When SiMe3(NHSiMe3) adsorbed on β-Si3N4(0001) with 6.0 F and 6.0 NH per nm² (coverage 0.67 per nm², intact) is calculated with HSE06-D3//r2SCAN+rVV10 (remark: not checked against measurements), the adsorption energy (negative if bound) is -0.67 eV.
When SiH$_{2}$(ads) on a-HfO$_{2}$, OH site density 6.7 /nm² (coverage 0.84 per nm², intact) is calculated with RPBE-D3//r2SCAN+rVV10 (remark: not checked against measurements; one small patch, and a learned potential made the glass; at best metastable, as a reacted form is lower in r2SCAN+rVV10; a bond of the surface opens), the adsorption energy (negative if bound) is -0.77 eV.
We ran RPBE-D3//r2SCAN+rVV10 on GaCl on hydroxylated α-Al$_{2}$O$_{3}$(0001) with 15.3 bridging OH per nm² (coverage 0.73 per nm², intact) (remark: not checked against measurements; partly dissociated, with a bond stretched by over 18%) and found that its adsorption energy (negative if bound) is -0.97 eV.
We ran RPBE//rev-vdW-DF2 on HiPr-amd adsorbed on Si-terminated CoSi2(111) (HiPr-amd: N,N'-diisopropylacetamidine) (remark: the same calculation in rev-vdW-DF2 missed its lab check) and found that its adsorption energy (negative if bound) is -0.07 eV and its formation energy (against CH4(g), NH3(g) and H2(g)) is 8.18 eV.
We ran rev-vdW-DF2//r2SCAN+rVV10 on hexafluorobutadiene adsorbed on bare α-quartz SiO2(0001), closed by siloxane bridges (coverage 0.70 per nm², intact) (remark: not checked against measurements) and found that its adsorption energy (negative if bound) is -0.33 eV.
When tmeda adsorbed on Al/Co-terminated CoAl(110) (tmeda: tetramethylethylenediamine) is calculated with optB88-vdW//rev-vdW-DF2 (remark: the same calculation in rev-vdW-DF2 missed its lab check), the adsorption energy (negative if bound) is -1.49 eV and the formation energy (against CH4(g), NH3(g) and H2(g)) is 4.22 eV.
We ran CCSD(T)-corrected RPA+rSE//r2SCAN+rVV10 on EtOH adsorbed on Si(100)-(2×1), with one H on each dimer atom (coverage 0.85 per nm², intact) (remark: not checked against measurements) and found that its adsorption energy (negative if bound) is -0.31 eV.
When trifluoroacetylacetone (enol) adsorbed on Ru(0001), with a full layer of H in fcc hollows (coverage 0.99 per nm², intact) is calculated with rev-vdW-DF2 (remark: not checked against measurements), the adsorption energy (negative if bound) is -0.54 eV.
When Si(nPr)(OMe)3 adsorbed on hydroxylated monoclinic ZrO2(-111), with 4.5 bridging OH per nm² (coverage 0.75 per nm², intact) is calculated with HSE06-D3//r2SCAN+rVV10 (remark: not checked against measurements; a bond of the surface opens), the adsorption energy (negative if bound) is -2.39 eV.
When surface-bound CuCl on aluminum-terminated θ-CuAl$_{2}$(001) is calculated with r2SCAN+rVV10//rev-vdW-DF2 (remark: the same calculation in rev-vdW-DF2 missed its lab check; some starts fell apart, so it may be short-lived), the adsorption energy (negative if bound) is -3.65 eV and the formation energy (against Cu(s), HCl(g) and H2(g)) is -1.18 eV.
We ran rev-vdW-DF2 on CH3F adsorbed on Pt(111) (remark: this method missed its lab check) and found that its adsorption energy (negative if bound) is -0.22 eV and its formation energy (against CH4(g), HF(g) and H2(g)) is 0.89 eV.
When SiMe3(NHSiMe3) adsorbed on hydroxylated wurtzite ZnO(10-10), with 3.0 terminal OH, 3.0 bridging OH and 3.0 H2O per nm² (coverage 0.75 per nm², intact) is calculated with RPBE-D3//r2SCAN+rVV10 (remark: not checked against measurements), the adsorption energy (negative if bound) is -0.94 eV.